1. SbO2(OH) (Fdd2): r²SCAN formation energy per atom -1.3 eV/atom
2. Mn6C (No. 63): r²SCAN compression modulus 78 GPa
3. Cs2Se3 (Cmc21): r2SCAN+rVV10 compression modulus 15 GPa
4. Sn4CaTe5 (No. 166): r2SCAN+rVV10 theoretical band gap 0.4 eV